Calculations on the (001) surface of MgMnF4 (space group C2/c) (3.6 Å film) with PBEsol+DMFT yield a maximum long-time d-shell magnetic moment in the paramagnetic phase of 4.931 Bohr magnetons and a largest instantaneous d-shell moment m$_{inst}$ of 4.938 Bohr magnetons.